Calculated properties

PBEsol+SOC gives Mo$_2$Nb$_2$Ta in No. 139 an average DOS within approximately ±0.2 eV of the Fermi level of 0.792 states/eV per atom.